First-principles data

Formula & Space group & System & Method & Remark & Result \\
\hline
TaAl & R-3m & (10-10) surface, 4.2 Å film & GGA-PBE & - & E$_{vac}$ − E$_{F}$ 4.03 eV \\
Ge4Te3Se & R3m & - & PET-OMAD-S (machine-learned potential) & - & enthalpy of formation -0.13 eV/atom \\
Sc3In & Pm-3m & (111) surface, 10.3 Å film & GGA-PBEsol & - & surface formation energy 1.29 J/m^2 \\
ruthenium diboride & Pmmn, No. 59 & point defect B$_\text{i}^{0}$, 24-atom cell, B-rich & WC & doubtful: it includes the strain energy of another functional's geometry & ΔE$_{f}$ 2.76 eV \\
Ta$_{2}$WMo$_{2}$ & Fmmm, No. 69 & (010) surface plane, 9.1 Å film & EAM (force field) & - & surface formation energy 2.18 J/m^2 \\
HfZrGe$_{2}$Si$_{2}$ & F222, No. 22 & - & PET-OMat-S (machine-learned potential) & - & ZrGeSi–HfGeSi mixing energy (F222 endmembers as reference) 0.336 meV atom⁻¹ \\
PbSbAsO$_{6}$ & P312, No. 149 & - & GGA-PBEsol & - & CBM effective mass 0.36 mₑ \\
TaGe$_{2}$Sb & R3m, No. 160 & (11$\bar{2}$0) surface plane, 3.7 Å film & GGA-PBEsol & - & EA 4.42 eV \\